DFT results

According to HSE06 hybrid DFT, tetragonal Cs2PdH2 [I4/mmm] has a bulk elastic modulus of 13 GPa.
At the DFT-LDA level, the point defect Zn_Al (next to 4 P) in rhombohedral ordered In0.25Al0.75P0.75Sb0.25 [R3m] (1 of 12 replaced) (remark: doubtful: it includes the strain energy of another functional's geometry) shows an energy of substitution of 0.84 eV.
At the vdW-DF2 level, monoclinic SnMoPtSe6 [Cm] shows a theoretical band gap Eg of 0.00 eV.
According to HSE06 hybrid DFT, the (110) surface of Fe3Co2Pd [P4/mmm] (7.7 Å film) has a work function of 4.73 eV.